Computed values

At the PBEsol level, the band of the bend of GeH bonded to Ge and two Si (4 modes per cell) at the reacting site before the step H* + H* → H2(g) (at two bonded surface atoms (Ge-H and Ge-H)) on H-terminated Si(110) (computational cell 1.3 nm² in area) shows an intensity-weighted band center in the harmonic approximation of 552 1/cm.

At the PBEsol at r2SCAN's lattice level, the (F_O–V_Si) defect complex in α-quartz SiO2 [#154] (charge -1, C1 symmetry, local vibrational mode: the 2nd highest of 2, mainly a stretch of Si-F, in a phonon gap) (remark: its lab check passed, but had no case like this) shows a mode frequency (harmonic) of 937 1/cm.